dimagnesium silicide (Mg2Si) in #225, (331) face, top layer Mg, then Si, from the bulk band edges by r2SCAN meta-GGA => ionization potential 3.79 eV
hexagonal KSF, (11-20) face, top layer 2 F, then K2SiF2, from the bulk band edges by r2SCAN meta-GGA => ionization potential 9.02 eV
CuScOSe in #129, (102) face, top layer CuO, then Se, from the bulk band edges by HSE06 hybrid DFT => ionization potential 5.27 eV
xenotime holmium(III) phosphate, (100) face, top layer O, then HoPO2, from the bulk band edges by r2SCAN meta-GGA (remark: 4f levels left out) => ionization potential 8.04 eV
Cr2XeF10 in #2, (001) face, top layer F, then CrF, F, F, Xe and F, from the bulk band edges by r2SCAN+U+rVV10 => ionization potential 8.19 eV
Sr2Cu(BO3)2 in #14, (10-1) face, top layer O (out of BO), then Sr, B (out of BO) and O, from the bulk band edges by r2SCAN meta-GGA => ionization potential 4.56 eV
α-KMo2O2(PO4)(P2O7), (11-1) face, top layer half a plane of K, then O, from the bulk band edges by r2SCAN+U => ionization potential 5.74 eV
PbIn2S4 in #62, (100) face, top layer S, then In, from the bulk band edges by HSE06 hybrid DFT => ionization potential 6.95 eV